First-principles data

Formula & Space group & Theory & Remark & Formation energy [eV/atom] \\
\hline
K2InGaH4 & Amm2 & DFT (PBEsol) & - & -0.20 \\
CaPdBi & F-43m & rSCAN & doubtful: it includes the strain energy of another functional's geometry & -0.78 \\